Computed values

With r²SCAN+rVV10, we obtain for P63/mmc WSe2(0001) on P-3m1 HfS2(0001) a W_sep of 0.30 J/m², a shortest interatomic distance across the interface of 3.49 Å and an interfacial dipole energy of -0.22 eV. With r²SCAN+rVV10, we obtain for Pm-3m TiRu(110) on P21/c SrBiO3(10-1) (remark: this method failed a lab check: work of separation) a W_sep of 4.09 J/m². With r²SCAN+rVV10, we obtain for Fd-3m YRh2(110) on Cmc21 Si2N2O(110) (remark: this method failed a lab check: work of separation) a W_sep of 2.51 J/m². Calculations on a tetragonal Ga2Te5 (100)/rhombohedral TlBiTe2 (0001) stack with r²SCAN+rVV10 yield a W_sep of 0.33 J/m², a shortest interatomic distance across the interface of 3.27 Å and an interfacial dipole energy of 0.55 eV. With r²SCAN+rVV10, we obtain for P-6m2 WN(0001) on Fm-3m Ag(111) a W_sep of 3.72 J/m², a shortest interatomic distance across the interface of 2.89 Å and a work function difference (film minus the substrate) of 0.78 eV. Calculations on a cubic SrSe (100)/monoclinic HfSe3 (001) stack with r²SCAN+rVV10 yield a W_sep of 0.32 J/m², a shortest interatomic distance across the interface of 3.38 Å and an interfacial dipole energy of -0.45 eV. Calculations on a tetragonal CuInSe2 (110)/hexagonal SrCuAs (10-12) stack with r²SCAN+rVV10 yield a W_sep of 1.19 J/m², a shortest interatomic distance across the interface of 2.35 Å and an interfacial dipole energy of 1.37 eV. With r²SCAN+rVV10, we obtain for a trigonal Zr5Te6 (11-20)/orthorhombic Ba2ZnAs2 (010) stack (remark: this method failed a lab check: work of separation) a W_sep of 0.83 J/m². With r²SCAN+rVV10, we obtain for a face-centered cubic Pd (100)/cubic CaF2 (111) stack (remark: this method failed a lab check: work of separation) a W_sep of 0.58 J/m². Calculations on the InTaO4 (010)–Ti (0001) interface with r²SCAN+rVV10 (remark: this method failed its lab check) yield a W_sep of 3.82 J/m², an interfacial work of adhesion (bounded above by 2γ of the metal) of 3.82 J/m² and a wetting angle θ of 54 °. With r²SCAN+rVV10, we obtain for I4/mmm Ca4Bi2O(001) on Pnma Rb2ZnCl4(001) a W_sep of 0.34 J/m², a shortest interatomic distance across the interface of 2.83 Å and an interfacial dipole energy of 1.40 eV. Calculations on the corundum-type Al2O3 (0001)–Pt3Sn (111) interface with r²SCAN+rVV10 (remark: this method failed a lab check: a work of adhesion's change between two substrates) yield a W_sep of 1.21 J/m², an interfacial work of adhesion (bounded above by 2γ of the metal) of 1.21 J/m² and a wetting angle θ of 107 °.